First-principles data

Within r2SCAN on HSE06 geometries, As on N's site next to a vacancy of Ga in wurtzite GaN [P63mc] (charge -2, spin 1/2, about Cs symmetry, nucleus: Ga with 4 N at 1.87 to 1.98 Å, 3.09 Å from the atom with the most spin, mean of 3 alike) is found to have a ⁶⁹Ga quadrupolar coupling constant CQ of -23.8 MHz and a Voronoi spin population of the atom of -0.002 electrons.